Computed values

- CsCl-type FeAl, (110) surface plane, film thickness 10.1 Å: LDA (VWN) total magnetic moment per atom 0.57 μB per atom
- Ag3Sn (Pmmn), (100) surface, 4.8 Å film: PBEsol surface energy 0.79 J/m2
- Sn2CGe (R3m), (11-20) surface, 5.8 Å film: PBEsol electron affinity (EA) 4.22 eV
- MnFeCoNi5 (P4/mmm): r2SCAN+rVV10 average DOS within approximately ±0.4 eV of the Fermi level 0.589 states/eV per atom, spin polarization around the Fermi energy -47.12 %, maximum site-projected spin moment 3.476 Bohr magnetons
- MgSn (Pmmn), (100) surface, 7.1 Å film: LDA average DOS within approximately ±0.2 eV of the Fermi level 0.404 states/eV per atom
- monoclinic Au2 P3 (C2/m), Se on the P site (3-fold site), 1 out of 18: r2SCAN ΔE_sub 1.34 eV
- trigonal Al1 B1 N2 (P3m1): PBE mean atomic volume 8.3 Å³ per atom
- orthorhombic Fe4 O12 Se1 Te1 (Cmmm): PBEsol mass density 6.032 g cm⁻³, average nearest-neighbour interatomic distance 1.875 Å, unit-cell edge length a 6.212 Å, cell parameter along the b axis 6.218 Å, lattice parameter c 8.866 Å, mean bond length at the Te site for 6-fold coordination 1.984 Å
- La2Zr2O7 (Fd-3m), Ga substituting for Zr, 1 in 8: PBEsol ΔE_sub 7.31 eV
- monoclinic Ge2 N4 Si1 (Cc), neutral Ge vacancy (site 1 of 2), 28 atoms per supercell: PBE cell spin magnetic moment 4 Bohr magnetons
- triclinic ordered Mg0.75Zn0.25SiN2 (P1): PBEsol formation energy per atom -1.22 eV/atom
- tetragonal ordered Ta2Se0.5S0.5 (P4mm), (110) surface plane, film thickness 7.1 Å: PBEsol average nearest-neighbour interatomic distance 2.569 Å, slab thickness between the outermost nuclei 5.382 Å, shortest interatomic contact 2.454 Å
- monoclinic ordered Hf0.5Zr0.5S3 (Pm): PBE (remark: doubtful: it includes the strain energy of another functional's geometry) enthalpy of mixing ΔH_mix from the P21/m end members HfS3 and ZrS3 0.264 meV per atom
- CaPbB4C4 (I422), (100) surface, 10.8 Å film: PBE surface energy 1.87 J/m2
- rhombohedral C3 Ge1 Si3 Sn1 (R3m), (11-20) surface plane, film thickness 8.4 Å: PBE (remark: doubtful: the gap is so narrow that the bands may be crossed or inverted) computed minimum direct energy gap 0.146 eV
- alpha-LiAlO2 (R-3m), (11-20) surface plane, film thickness 5.7 Å: PBEsol+D3(BJ) electron affinity (EA) 2.53 eV
- tetragonal Cd2 Se3 Zn1 (I-4m2), (100) surface plane, film thickness 8.5 Å: Stillinger-Weber (force field) surface energy 0.82 J/m2
- rock-salt HfN (Fm-3m): PBEsol formation energy per atom -1.98 eV/atom; vs lab value: formation enthalpy = -88.2 kcal/mol (B1, 298 K)
- TaNbN2 (Imm2): rev-vdW-DF2 (remark: doubtful) average DOS within approximately ±0.2 eV of the Fermi level 0.066 states/eV per atom
- tetragonal Al4 Cu1 Zn1 (I422), (100) surface plane, film thickness 9.3 Å: AM05 work function Φ 3.96 eV
- Br3 Cl1 Fe1 Mg1, 2D slab: r2SCAN unit-cell edge length a 3.723 Å, cell parameter along the b axis 6.537 Å, average nearest-neighbour interatomic distance 2.569 Å, separation of the outermost nuclei along the surface normal 3.037 Å, mean bond length at the Br site for 3-fold coordination 2.644 Å
- orthorhombic ordered Mg0.5Zn0.5O (Cmmm), (010) surface plane, film thickness 3.9 Å: r2SCAN computed VBM–CBM gap 0.00 eV; vs lab value: Mg0.5Zn0.5O (alloy): band gap = 4.5 eV (film, metastable solid solution)
- delta1-MoN: PBEsol average DOS within approximately ±0.2 eV of the Fermi level 0.529 states/eV per atom, average Fermi velocity 6.441 10⁵ m/s
- BPC2, (110) film, about 11 Å thick ({112} on the underlying tetragonal axes), with In for the outermost B: LDA ionization potential 4.79 eV